Simulation summary

Sr$_{3}$Ra$_{3}$S$_{2}$O$_{4}$ (space group P$\bar{1}$) by r2SCAN+D3(BJ) → volume 23.9 Å³ per atom
Hf$_{5}$Te (space group C2/m) by r2SCAN+SOC → density of states within about 0.2 eV of the Fermi level 0.739 states/eV per atom
Zn$_{4}$Si (space group I$\bar{4}$2m) by DFT-PBEsol → theoretical band gap 0.00 eV
In2SeS (space group R3m) by r2SCAN+rVV10 → mean electron effective mass 0.14 electron masses
RuHf$_{4}$ (space group I4/m), 6 GPa by DFT-r2SCAN → volume 19.1 Å³ per atom
Ba$_{2}$TlKBr$_{6}$ (space group R3) by DFT-PBEsol → mean electron effective mass 1.29 electron masses
InYCu (space group P6$_{3}$/mmc) by DFT-HSE06 → bulk modulus 71 GPa
GaAuPtMg$_{2}$ (space group C2/c) by DFT-r2SCAN → mean distance from Pt to its 10 nearest neighbours 2.770 Å, mean distance from Au to its 10 nearest neighbours 2.785 Å